DFT results

Crystal & Space group & expt. & Functional & Remark & Result \\
\hline
H20Si17O7F14 & P1 & - & the Bethe-Salpeter equation (on r2SCAN's bands) & - & total oscillator strength of the lowest bright exciton 4.41 per nm³; E(S1) − E(T1) 462.5 meV; polarization-maximized oscillator strength of the lowest bright excitonic transition 13.2 per nm³; lowest singlet exciton binding energy from the Bethe–Salpeter equation 1.417 eV; first bright exciton energy above S1 0.000 meV; E(first non-dark singlet) − E(S1) 0.000 meV \\
Zr2Ni2In & P4/mbm & - & PBEsol & - & theoretical energy band gap 0.0 eV \\
orthorhombic KAsO₂ (potassium arsenite) & Ama2 & - & HSE06 & - & ε_inf 2.86; frequency of the lowest Γ-point optical mode 28 cm⁻¹; highest Γ-point phonon frequency including LO–TO splitting 869 cm⁻¹ \\
monoclinic N₃NaZr₂ & Cm & - & r²SCAN & - & mean atomic volume 12 Å3/atom \\
orthorhombic CoPV & Pnma & - & r²SCAN & - & mean atomic volume 11 Å3/atom \\
TaNbO5 & Cm & - & r2SCAN+D4 & - & calculated density 6.06 g cm⁻³; ΔE vs. competing phases 22 meV atom⁻¹ \\
orthorhombic La₅Mg & Cmmm & - & r²SCAN & - & calculated density 5.72 g cm⁻³; ΔE vs. competing phases 35 meV atom⁻¹; density of states at the Fermi level 1.36 per eV per atom \\
hexagonal Mg₃N & P6₃/mmc & - & r²SCAN & - & ΔHf -0.5 eV atom⁻¹ \\
monoclinic AgGaSeTe & Cc & - & r2SCAN+rVV10 & - & theoretical Eg^dir 0.78 eV \\
tetragonal LiPRu & P4/nmm & - & PBEsol with the coupling to phonons & - & electronic specific heat coefficient γ 2.70 mJ/(mol K²) \\
monoclinic LaOS & C2/m & - & an independent-particle absorption spectrum (r2SCAN, shifted to G0W0's gap) & on G0W0's gap & Abbe's number 28.9; maximum theoretical power conversion efficiency (PCE) of a solar absorber layer 500 nm thick 0.0 %; absorption coefficient at 315 nm 0.00 per μm; birefringence Δn at 315 nm 0.310; refractive index n (λ = 315 nm) 2.45 \\
orthorhombic Ag₂F₄OTi & Pnma & - & r2SCAN+rVV10 with independent particles and HSE06's gap, where absorption reaches 1 per μm & - & photon energy at which the absorption coefficient reaches 1 μm⁻¹ 3.95 eV \\
Na2TlAs5S9 & P1 & - & r2SCAN+rVV10 & - & mean atomic volume 24 Å3/atom \\
cubic LaB₆ (lanthanum hexaboride) & Pm-3m & electron–phonon coupling constant 0.33 (by McMillan's formula, from superconducting transition temperature) & linear response in PBEsol & - & electron-phonon interaction constant λ 0.22 \\
rhombohedral MgSb₂Te₄ & R-3m & - & rev-vdW-DF2 & - & total magnetic moment per atom 0.0 μB/atom \\
Ge3Ir2Se3 & R-3 & - & r2SCAN+rVV10 & - & CBM effective mass 0.37 mₑ \\
rhombohedral AlSbTe₃Zn₃ & R3m & - & HSE06 & - & theoretical Eg^dir 1.94 eV \\
CaGeP2S6 & P21 & - & r2SCAN+rVV10 & - & calculated density 2.80 g cm⁻³; cohesive energy of the solid 3.94 eV atom⁻¹ \\
cubic IrLi₂Tl & F-43m & - & r²SCAN & - & ΔHf -0.1 eV atom⁻¹ \\
SrMgHF3 & Cmc21 & - & HSE06 & - & total magnetic moment per atom 0.0 μB/atom \\
(111)-oriented cubic AlGe₂Nb₁₂Sb surface & Fm-3 & - & PBEsol & - & surface formation energy 2.0 J m⁻² \\
tetragonal InAsO₄ (indium arsenate) & I-4 & - & HSE06 & - & total magnetic moment per atom 0.0 μB/atom \\
CuHgSI & Pna21 & - & r2SCAN+rVV10, averaged at 300 K & - & avg. mh* 1.36 mₑ \\
Rb2LiAlF6 & Pmm2 & - & r²SCAN & - & mean atomic volume 14 Å3/atom \\
tetragonal F₄INa & I4/mcm & - & r²SCAN & - & ΔHf -2.0 eV atom⁻¹ \\
LiMgI3 & R3 & - & r2SCAN+rVV10 & - & total magnetic moment per atom 0.0 μB/atom \\
tetragonal ordered PtSe₀.₂₅S₀.₇₅ & P-4m2 & - & r²SCAN & - & calculated density 10.23 g cm⁻³; ΔE vs. competing phases 10 meV atom⁻¹ \\
Sr2PbMoO6 & C2/m & - & r²SCAN & - & calculated density 6.36 g cm⁻³; ΔE vs. competing phases 108 meV atom⁻¹; cohesive energy of the solid 5.32 eV atom⁻¹ \\
RbBaCuZrO4 & P4/nmm & - & r²SCAN & - & static dielectric constant κ 22 \\
tetragonal B₂BaRuTc & I-4m2 & - & r²SCAN & - & total magnetic moment per atom 0.0 μB/atom \\
rhombohedral Pt₂Te₃ & R-3m & - & rev-vdW-DF2 & - & total magnetic moment per atom 0.0 μB/atom \\
tetragonal Ba₂O₄Ta & I4/mmm & - & r²SCAN & - & transparency bandwidth above the lowest plasmon energy 3.04 eV; width of the photon-energy interval showing hyperbolic behaviour 0.43 eV; C*ab 25; L* 29; red–green coordinate a* 25; b* color value (+ yellow, − blue) -3 \\